| Crystal | Method | Remark | Segregation energy from the energetically most favorable site in bulk copper (negative if exothermic) [eV] |
|---|---|---|---|
| grain boundary diffusion of Bi along the Σ5 (310)[001] symmetric tilt grain boundary in fcc Cu | RPBE | the same calculation in r2SCAN missed its lab check; may depend on the cell's width | -1.45 |